Calculations on the product complex of the gas-phase ligand exchange Cu(iPr-amd) + BCl3 → CuCl + BCl2N(C(CH3)(NCH(CH3)2))(CH(CH3)2) (singlet; iPr-amd: N,N'-diisopropylacetamidinate) with ωB97X-D3(BJ) yield a Cu-N distance (bond that the reaction breaks) of 2.81 Å, a Cu-N Mayer bond order (bond that the reaction breaks) of 0.00, a B-Cl distance (bond that the reaction breaks) of 4.59 Å, a B-Cl Mayer bond order (bond that the reaction breaks) of 0.00, a Cu-Cl distance (bond that the reaction forms) of 2.12 Å and a Cu-Cl Mayer bond order (bond that the reaction forms) of 0.86.
With ωB97X-D3(BJ), we obtain for the gas-phase protolysis Cu(iPr-amd) + H2O2 → Cu(OOH) + HiPr-amd (HiPr-amd: N,N'-diisopropylacetamidine, iPr-amd: N,N'-diisopropylacetamidinate) a Cu-N distance (reacting bond in the first reactant) of 2.02 Å, a Cu-N Mayer bond order (reacting bond in the first reactant) of 0.97, a Hirshfeld charge on the Cu in the first reactant of 0.36 e, a H-O distance (reacting bond in the second reactant) of 0.97 Å and a H-O Mayer bond order (reacting bond in the second reactant) of 0.98.